Simulation summary

| compound | symmetry | method | surface energy [J/m²] | work function [eV] |
|---|---|---|---|---|
| triclinic GeV$_{16}$S$_{24}$ | P$\bar{1}$, no. 2 | r²SCAN, for its lowest face | 0.15 | 5.25 |